According to GGA-PBEsol, the Ir/TiN/Ir via interface, fcc Ir(111) on both sides, with 11 atomic planes of N-terminated rock-salt TiN(111) (bottom-to-top order, 16:13:16 commensurate interface supercell (surface cells per layer), max. strain 0.5%, layer-to-layer twist of close-packed rows 14°, then 14°, top and bottom electrodes aligned) (remark: the same calculation in r2SCAN missed its lab check; an idealized interface; a lower structure may exist) has a work of adhesion per unit area of the upper Ir to the TiN of 2.21 J m-2.
According to GGA-PBEsol, the bcc W/CsCl-type NiAl interface with contact planes W(110)//NiAl(110) (stack given from the bottom upwards, 6:4 matched surface cells, coherency strain up to 2.2%, azimuthal misorientation 16° between successive crystals' close-packed rows) (remark: the same calculation in r2SCAN missed its lab check; an idealized interface) has a work of adhesion between lower W and upper NiAl of 4.16 J m-2.
According to r²SCAN, the fcc Cu(001) / Ru-terminated CsCl-type RuAl(001) junction (stack given from the bottom upwards, 13:10 matched surface cells, coherency strain up to 1.7%, azimuthal misorientation 15° between successive crystals' close-packed rows) (remark: this method missed its lab check; an idealized interface; a layer is distorted or partly rebuilt; a lower structure may exist) has a work of adhesion between lower Cu and upper RuAl of 3.36 J m-2.
According to RPBE, the CsCl-type RuAl(110) / 4 atomic planes of hcp Ru(0001) / CsCl-type RuAl(110) junction (layers bottom-up, 5:10:5 surface cells, max. strain 3.2%, close-packed directions parallel) (remark: the same calculation in r2SCAN missed its lab check; an idealized interface) has a work of adhesion Wad between the Ru layer and the top RuAl layer of 3.90 J m-2.
According to r²SCAN, the fcc Al(111)/CsCl-type RuAl(110) interface (listed bottom to top, 13:7 surface-cell match, strain ≤ 1.2%, close-packed rows parallel) (remark: this method missed its lab check; an idealized interface; it has moments that may be an artifact) has a work of adhesion between lower Al and upper RuAl of 3.84 J m-2.
According to r²SCAN, the coincidence interface of Si-terminated NiSi2(111) with Ti-terminated TiN(111) (matched at 7:12 surface cells, rotated by 10.9°, TiN strained by -2.8% and -2.8%) (remark: this method missed its lab check; an idealized interface) has an adhesion energy of 3.46 J m-2 and a work of separation with each face keeping its interfacial atoms of 3.46 J m-2.
According to rev-vdW-DF2, the CsCl-type NiAl(110) / one sheet of h-BN / CsCl-type NiAl(110) junction (from the bottom layer upward, supercells of 9:20:9 surface cells, maximum applied strain 1.6%, layer-to-layer rotations of 14° then 14° in the close-packed rows, zigzag rows for the sheet) (remark: the same calculation in r2SCAN missed its lab check; an idealized interface; a lower structure may exist) has a work of adhesion (between the h-BN and the upper NiAl) of 0.34 J/m².
According to RPBE, the CsCl-type RhAl(110) / C11b WSi2(110) junction (listed from the bottom up, matched at 11:8 surface cells, strained by up to 2.1%, each crystal's close-packed rows turned from the last one's by 13°) (remark: the same calculation in r2SCAN missed its lab check; an idealized interface) has a work of adhesion Wad of the RhAl (lower)/WSi2 (upper) interface of 2.43 J m-2.
At the RPBE level, the C11b WSi2(110)/C11b WSi2(110) contact with 7 atomic layers of N-terminated B1 TiN(111) inserted at the interface (stack listed bottom to top, 3:7:3 surface unit cells, maximum strain 1%, twist between close-packed rows of successive crystals 19° then 19°) (remark: the same calculation in r2SCAN missed its lab check; an idealized interface) shows an adhesion work between TiN and the top WSi2 of 1.91 J m-2.
According to r²SCAN, the interface formed by joining the bcc tungsten (110) and B20 CoSi (001) surfaces (stack given from the bottom upwards, 8:3 matched surface cells, coherency strain up to 1.9%, azimuthal misorientation 10° between successive crystals' close-packed rows) (remark: this method missed its lab check; an idealized interface) has a work of adhesion between lower W and upper CoSi of 3.93 J m-2.
At the RPBE level, the hcp Ti(0001) / Si-terminated fluorite CoSi2(111) junction (listed from the bottom up, matched at 12:7 surface cells, strained by up to 1.1%, each crystal's close-packed rows turned from the last one's by 11°) (remark: the same calculation in r2SCAN missed its lab check; an idealized interface) shows a work of adhesion between lower Ti and upper CoSi2 of 3.25 J m-2.
At the GGA-PBEsol level, the hcp Ru(0001) / Zr-terminated CuAl2-type Zr2Si(110) junction (stack given from the bottom upwards, 4:1 matched surface cells, coherency strain up to 1%, azimuthal misorientation 27° between successive crystals' close-packed rows) (remark: the same calculation in r2SCAN missed its lab check; an idealized interface) shows a work of adhesion between lower Ru and upper Zr2Si of 4.33 J m-2.
According to GGA-PBEsol, the L12 Al3Sc(111) / C54 TiSi2(001) junction (listed from the bottom up, matched at 3:4 surface cells, strained by up to 2.7%, close-packed rows parallel, with a the shortest axis and c the longest) (remark: the same calculation in r2SCAN missed its lab check; an idealized interface) has a work of adhesion Wad of the Al3Sc (lower)/TiSi2 (upper) interface of 2.76 J m-2.
At the GGA-PBEsol level, the bcc Mo(110) / Al3-terminated C15 Al2La(111) junction (listed bottom to top, 12:3 surface-cell match, strain ≤ 2.7%, close-packed rows parallel) (remark: the same calculation in r2SCAN missed its lab check; an idealized interface) shows a work of adhesion between lower Mo and upper Al2La of 3.80 J m-2.
At the GGA-PBEsol level, the coincidence interface of NiAl(110) with Al-terminated α-Al2O3(0001) (matched at 8:5 surface cells, rotated by 0°, Al2O3 strained by -1.8% and -3.7%) (remark: the same calculation in r2SCAN missed its lab check; an idealized interface; the partner is strained, as a thick film wouldn't be; a lower structure may exist; the conductor's atoms have changed the termination) shows an adhesion energy of 2.06 J m-2.
According to RPBE, the MnP-type NiSi(010) / 7 atomic planes of N-terminated rock-salt TiN(111) / bcc Mo(110) junction (layers bottom-up, 5:19:20 surface cells, max. strain 3%, close-packed directions parallel) (remark: the same calculation in r2SCAN missed its lab check; an idealized interface; a lower structure may exist) has a work of adhesion (between the lower NiSi and the TiN) of 1.79 J/m² and a work of adhesion per unit area of the upper Mo to the TiN of 3.97 J m-2.
According to RPBE, the bcc Ta(110) / fcc Ir(111) junction (listed from the bottom up, matched at 5:6 surface cells, strained by up to 0.6%, each crystal's close-packed rows turned from the last one's by 19°) (remark: the same calculation in r2SCAN missed its lab check; an idealized interface) has a Wad of the Ta/Ir interface with Ta below of 4.86 J m-2.
At the r²SCAN level, the L12 Al3Sc(111) / 3 atomic planes of Ta-terminated rock-salt TaN(111) / L12 Al3Sc(111) junction (bottom-to-top order, 4:13:4 commensurate interface supercell (surface cells per layer), max. strain 2.1%, layer-to-layer twist of close-packed rows 14°, then 14°, top and bottom electrodes aligned) (remark: this method missed its lab check; an idealized interface) shows an adhesion work between TaN and the top Al3Sc of 3.53 J m-2.
At the r²SCAN level, the rock-salt ZrN(001) / hcp Ru(0001) junction (stack given from the bottom upwards, 3:5 matched surface cells, coherency strain up to 1.1%, azimuthal misorientation 14° between successive crystals' close-packed rows) (remark: this method missed its lab check; an idealized interface) shows an adhesion work Wa of Ru on underlying ZrN of 2.49 J m-2.
At the RPBE level, the bcc W(110) / Mo-terminated A15 Mo3Si(001) junction (listed from the bottom up, matched at 20:6 surface cells, strained by up to 1.7%, each crystal's close-packed rows turned from the last one's by 10°) (remark: the same calculation in r2SCAN missed its lab check; an idealized interface; a lower structure may exist) shows a work of adhesion between lower W and upper Mo3Si of 4.48 J m-2.
At the r²SCAN level, the hcp Ru(0001) / I4/mmm Pt2Si(112) junction (listed bottom to top, 15:4 surface-cell match, strain ≤ 1.9%, close-packed rows parallel) (remark: this method missed its lab check; an idealized interface) shows a work of adhesion between lower Ru and upper Pt2Si of 3.38 J m-2.
According to r²SCAN, the coincidence interface of NiAl(110) with O-terminated α-quartz SiO2(0001) (matched at 15:8 surface cells, rotated by 30°, SiO2 strained by 2.9% and 0.8%) (remark: this method missed its lab check; an idealized interface; a lower structure may exist; the partner has distorted; the bare oxygen-rich face may have a lower form) has an adhesion energy of 5.00 J m-2 and a work of separation with each face keeping its interfacial atoms of 5.68 J m-2.
At the r²SCAN+rVV10 level, the bcc Mo(110) / one sheet of h-BN / bcc Mo(110) junction (listed from the bottom up, matched at 7:9:7 surface cells, strained by up to 1.3%, each crystal's close-packed rows turned from the last one's by 6° then 6°, taking the sheet's zigzag rows) (remark: the same calculation in r2SCAN missed its lab check; an idealized interface; a layer is distorted or partly rebuilt) shows a work of adhesion (between the h-BN and the upper Mo) of 1.35 J/m².
According to r²SCAN, the fcc Cu(001) / Al-terminated θ-CuAl2(001) junction (stack given from the bottom upwards, 29:5 matched surface cells, coherency strain up to 0.7%, azimuthal misorientation 3° between successive crystals' close-packed rows) (remark: this method missed its lab check; an idealized interface) has a work of adhesion between lower Cu and upper CuAl2 of 2.45 J m-2.